| crystal | symmetry | system | functional | remark | ΔE_sub [eV] |
|---|---|---|---|---|---|
| GaSb | No. 156 | substitutional Pb impurity at the Ga site, substitution level 1/18 | PBE | doubtful | 0.9 |
| CuAl3 | No. 12 | substitutional Si impurity at the Al site (next to 8 Al and 4 Cu), substitution level 1/27 | PET-OMat-S (machine-learned potential) | - | 0.5 |
| cubic ZrN | - | substitutional P impurity at the N site, substitution level 1/16 | PBEsol | - | 3.3 |
| Sn2SSe3 | P2/m | Br substituting for S, 1 in 4 | optB88-vdW | doubtful: it includes the strain energy of another functional's geometry | -0.5 |
| Cd4Hg2S5Se | No. 8 | substitutional Te impurity at the S site (site 1 of 5), substitution level 1/15 | AM05 | doubtful: it includes the strain energy of another functional's geometry | 0.4 |
| W2B | No. 140 | substitutional Mo impurity at the W site, substitution level 1/16 | SevenNet-0 (machine-learned potential) | - | -0.1 |
| NaInRe2O8 | No. 82 | substitutional N impurity at the O site (site 2 of 2), substitution level 1/16 | revPBE | doubtful: it includes the strain energy of another functional's geometry | 4.5 |
| ordered In0.5Ga0.5Te | No. 140 | substitutional Sn impurity at the Ga site, substitution level 1/8 | PBEsol | doubtful | 0.8 |